First-principles data

HfS2 (P-3m1) with P on 5.56% of the S sites (1.7×10²¹ cm⁻³), bulk layered, periodic doping with neutral dopants, undoped r2SCAN+rVV10 lattice constants kept, 3m site / r²SCAN+rVV10 (remark: not checked against measurements) / mean radius R_1 of the first coordination shell of P: 2.558 Å / displacement of the P atom from its ideal lattice site: 0.07 Å / mean undoped-host bond length at the substitution site: 2.539 Å